r²SCAN run on Ti₇SnO [P3m1] finished: shear modulus = 38 GPa, Young's modulus = 105 GPa
r²SCAN run on Nb₈CoSi₃ [P4/mcc] finished: net moment = 0.00 μB/atom
r²SCAN+rVV10 run on SrAgP(10-10) (P6₃/mmc) covered by NaBr(110) (Fm-3m) finished: work of separation = 0.351 J/m², shortest distance across = 2.77 Å, interface dipole = -0.514 eV
r²SCAN with hybrid band edges run on a-MgZrO₃ on 4H-SiC (remark: a learned potential made the glass) finished: hole barrier = 2.37 eV
r²SCAN+rVV10 with HSE06 band edges run on monolayer GeSe on NbS2 (remark: this method failed a lab check: a barrier's change between two contacts, against spectra) finished: electron barrier = 1.86 eV, hole barrier = 0.0115 eV
r²SCAN+rVV10 with HSE06 band edges run on P63/mmc Ho(10-10) on P63mc AlN(11-20), fit 4 (remark: this method failed a lab check: a barrier's change between two metals on one substrate; 4f levels left out) finished: electron barrier = 2.33 eV, hole barrier = 3.32 eV
r²SCAN+rVV10 run on C(100) (Fd-3m) covered by Au(111) (Fm-3m), fit 3 (remark: this method failed a lab check: work of separation) finished: work of separation = 2.04 J/m²
r²SCAN+rVV10 run on P42/mnm RuO2(100) on R-3 Ba2BiSbO6(10-14) finished: shortest distance across = 1.97 Å, interface dipole = 1.27 eV
r²SCAN+rVV10 with HSE06 band edges run on In₂O₃(100) (Ia-3) contacted by RhSi(100) (P2₁3) (remark: this method failed a lab check: a barrier's change between two metals on one substrate) finished: electron barrier = -0.266 eV, hole barrier = 2.87 eV
r²SCAN+rVV10 with HSE06 band edges run on RbI(110) (Fm-3m) contacted by RuAl(110) (Pm-3m) (remark: this method failed a lab check: a barrier's change between two metals on one substrate) finished: electron barrier = 1.40 eV, hole barrier = 3.21 eV
r²SCAN+rVV10 with HSE06 band edges run on W₀.₂₅Mo₀.₇₅Se₂/MoSTe van der Waals heterostructure (remark: this method failed a lab check: barrier for holes) finished: hole barrier from the lower sheet into the upper = 0.691 eV
r²SCAN+rVV10 run on Fm-3m NaBr(100) on I4/mmm Ba2SnO4(001) finished: work of separation = 0.641 J/m², shortest distance across = 2.47 Å, interface dipole = 2.07 eV